Task: estimate the GGA-PBE result for PtSi [P6₃mc] (remark: doubtful: it includes the strain energy of another functional's geometry).
Answer: energy relative to the Pnma structure 273.1 meV/atom

Task: estimate the PET-MAD-S 1.6 (machine-learned potential) result for SnSe [P6₃/mmc] (remark: doubtful: it includes the strain energy of another functional's geometry).
Answer: energy relative to the Pnma structure 90.02 meV/atom